At the transition-state theory on HSE06-D3(BJ)//r2SCAN+rVV10 level, tris(methylcyclopentadienyl)yttrium adsorbed on amorphous HfO2 surface bearing 6.7 OH groups per nm² (1.19 nm² surface unit cell, gas-phase pressure of 10 Pa) (remark: not checked against measurements; crowded by its periodic images; one patch of a glass that a learned potential made) shows a log10 of the equilibrium fractional coverage of the molecular (non-dissociated) precursor state at 250 °C, ignoring its reactions of -0.4.